NaLiSe (space group F-43m) by SCAN (remark: doubtful: it includes the strain energy of another functional's geometry) -> formation energy -1.3 eV/atom
CoNiGeSi (space group Pmm2), (1 1 0)-oriented surface, film thickness 6.7 Å by LDA -> work function 5.0 eV
PdSe2 (space group Pa-3), Cu substituting for Pd, 1 in 8 by PBEsol -> lattice constant a 6.140 Å, mean distance from the doped site to its 6 nearest neighbours 2.549 Å, change in volume per atom -0.601 %
GeAsSe, neutral Ge vacancy (site 1 of 2) in a sheet, 24-atom cell by PBEsol -> ionization potential 4.9 eV
nickel monoaluminide (NiAl), film with its surfaces parallel to the (110) planes, thickness ~10 Å, Fe replacing the outermost Al atoms by WC -> density of states within about 0.2 eV of the Fermi level 0.762 states/eV per atom, spin polarisation near the Fermi level -44.03 %, largest spin moment on one atom 2.974 μB
Cs2KRbS6 (space group Cm) by PBEsol -> shortest distance between two atoms 2.081 Å
Hf2PbSi (space group Pmn21), (1 0 0)-oriented surface, film thickness 5.9 Å by HSE06 -> work function 4.1 eV
Bi3SbS2TeSe3 (space group Cm), two-dimensional crystal, 1-layer slab by r2SCAN+D3(BJ) -> mean distance to the nearest neighbour 2.815 Å, height between the outermost atoms 7.027 Å, lattice constant a 4.104 Å, lattice constant b 7.113 Å